Within rev-vdW-DF2, the reaction RuCp2* → Ru(cyclo[CCHCHCHCH])(Cp)* + H* on Ru(0001) precovered with 7.5 H per nm² (1.59 nm² cell) (remark: this method missed its lab check on clean surfaces' barriers; any barrier to entering the layer is left out) is found to have an apparent activation energy relative to the gas-phase reactant of -0.85 eV.